r2SCAN meta-GGA predicts that Cl|Si1Ge2Si1|H at +3% strain with 19×10¹² electrons per cm² has a Stark shift of Eg of -24 meV, a gate voltage of 1.11 V and a capacitance-equivalent thickness t_CET of 1.74 nm. Our DFT code (LDA, rigid bands) predicts that F|Si2Ge1|Br with 6×10¹² electrons per cm² has a Stark shift of Eg of -94 meV. Quantum ESPRESSO (PBE, charged gate) gives F|Ge1Si1|CN at +3% strain with 25×10¹² holes per cm² a Stark shift of Eg of 22 meV and a capacitance-equivalent thickness t_CET of 1.75 nm. Our DFT code (LDA, rigid bands) gives Br|Si5|Br at +2.1% strain with 4×10¹² holes per cm² a Stark shift of Eg of -89 meV, a gate voltage of -1.32 V and a capacitance-equivalent thickness t_CET of 1.71 nm. Quantum ESPRESSO (PBE, charged gate) gives Br|Si2|H at +2% strain with 25×10¹² electrons per cm² a Stark shift of Eg of 32 meV. r2SCAN meta-GGA gives F|Ge2|F at +3% strain with 5×10¹² electrons per cm² a Stark shift of Eg of -10 meV. VASP (PBE, rigid bands) predicts that Br|Si3|CN at +2% strain with 25×10¹² electrons per cm² has a Stark shift of Eg of 19 meV. Our DFT code (LDA, charged gate) predicts that F|Ge2|CH3 at −2.5% strain with 22×10¹² holes per cm² has a Stark shift of Eg of 12 meV, a gate voltage of -4.44 V and a capacitance-equivalent thickness t_CET of 1.76 nm. r2SCAN meta-GGA gives H|Ge2Si1|H at −1% strain with 5×10¹² electrons per cm² a Stark shift of Eg of 81 meV, a gate voltage of 1.64 V and a capacitance-equivalent thickness t_CET of 1.87 nm. Our DFT code (LDA, rigid bands) predicts that Cl/Si3/H with an electron concentration of 1.2×10¹³ cm⁻² has a Stark shift of Eg of 19 meV and a capacitance-equivalent thickness t_CET of 1.58 nm. Our DFT code (LDA, charged gate) predicts that CH3/Ge1Si1/H under 1.5% tensile strain at a hole density of 8.5×10¹² cm⁻² has a Stark shift of Eg of 12 meV. r2SCAN meta-GGA predicts that H|Ge1Si2|CN at +2.9% strain with 11.5×10¹² electrons per cm² has a Stark shift of Eg of 15 meV, a gate voltage of 1.65 V and a capacitance-equivalent thickness t_CET of 1.75 nm.